First-principles data

With DFT-r2SCAN, we obtain for a Ca4Pt3(10-11) slab (R-3m, rhombohedral) (slab thickness = 4.1 Å) a density of states within about 0.2 eV of the Fermi energy of 0.245 states/eV per atom.

With PBEsol+DMFT, we obtain for GeSi3VW (P4mm, tetragonal) a theoretical bandgap of 0.00 eV.

With optPBE-vdW, we obtain for a Ba3C3N3Rh(0001) slab (P63/m, hexagonal) (slab thickness = 8.6 Å) a theoretical bandgap of 0.00 eV.

Calculations on Mg6Sc6TiZr2 (Fmmm, orthorhombic) with DFT-PBEsol yield an average volume per atom of 22.3 Å^3/atom.

Calculations on a FrI2K(10-10) slab (R-3m, rhombohedral) (slab thickness = 12.0 Å) with DFT-r2SCAN yield a surface energy σ of 0.23 J/m^2.

Calculations on Co8Fe2Ni5Pd (Cm, monoclinic) with BEEF-vdW (remark: doubtful: it includes the strain energy of another functional's geometry) yield an enthalpy of mixing ΔH_mix from the Pm end members FeCo4Pd3 and FeCo4Ni3 of 5.571 meV/atom.

Calculations on an Ag4Pt5(100) slab (I4/mmm, tetragonal) (slab thickness = 8.5 Å) with DFT-HSE06 yield a theoretical bandgap of 0.00 eV.

Calculations on AgAu2Sn (Cmc21, orthorhombic) with DFT-PBEsol (remark: doubtful: the cell and its end members may not have kept one structure) yield an enthalpy of mixing ΔH_mix from the Cmcm end members Au3Sn and Ag3Sn of -11.89 meV/atom.

With DFT-HSE06, we obtain for neutral antisite lanthanum on the gallium sublattice (LaGa) in Cu3GaLa2 (Fmmm, orthorhombic) (supercell size: 36 atoms) a density of states within about 0.4 eV of the Fermi energy of 0.682 states/eV per atom.

Calculations on neutral antisite tantalum on the molybdenum sublattice (TaMo) in MoN6Ta2W3 (P3m1, trigonal) (supercell size: 48 atoms) with rMS-RPBEl yield a density of states within about 0.4 eV of the Fermi energy of 0.556 states/eV per atom.

Calculations on Mo substituting for Nb in NbNi9Cu2 (P4/mmm) (1 in 4) with DFT-PBEsol yield a density of states within about 0.4 eV of the Fermi energy of 1.175 states/eV per atom, an electron spin polarization in an energy window around EF of -34.22 %, a cell spin magnetic moment of 10.68 μB and a largest local spin magnetic moment μ_spin of 0.559 μB.

Calculations on a nanosheet of ordered WS1.5Te0.5 (C2/m, monoclinic) (thickness 1 layer) with BEEF-vdW (remark: doubtful) yield an IP of 6.12 eV.

With DFT-HSE06, we obtain for a tellurium dopant on an arsenic site (TeAs) in AsMgNi2O6 (R3, rhombohedral) (1-in-4 replacement) (remark: doubtful: the cell isn't fully relaxed) a substitutional energy of -1.05 eV.

Calculations on neutral antisite scandium on the yttrium sublattice (ScY) in OSc2Y2 (P4/mmm, tetragonal) (relative to the pure elements, supercell of 30 atoms) with rev-vdW-DF2 (remark: doubtful: it includes the strain energy of another functional's geometry) yield a defect formation energy of 0.33 eV.

Calculations on AlB2Ga2P5 (Cm, monoclinic) with PET-OMAD-S+D3(BJ) (machine-learned potential) yield a bulk modulus B0 of 109 GPa.

Calculations on Hf2SnSSe5 (Cm) with SevenNet-0+D3(BJ) (machine-learned potential) yield a lowest zone-center optical phonon frequency (negative if imaginary) of 39.10 cm⁻¹.